Calculations on rhombohedral SnGe9 [R3m] with DFT (PBE) (remark: doubtful) yield a D(E) averaged from about 0.2 eV below to about 0.2 eV above EF of 0.038 states/eV per atom.
Calculations on zinc-blende gallium bismuthide (under biaxial strain of -3% in the (110) plane, other dimensions fixed) with r2SCAN meta-GGA yield a D(E) averaged from about 0.2 eV below to about 0.2 eV above EF of 0.059 states/eV per atom.
With DFT (PBEsol), we obtain for NbW3 [Cmmm] a D(E) averaged from about 0.2 eV below to about 0.2 eV above EF of 0.407 states/eV per atom.
Calculations on PtSn4-type IrSn4 with DFT (PBE) (remark: doubtful) yield a D(E) averaged from about 0.2 eV below to about 0.2 eV above EF of 0.407 states/eV per atom.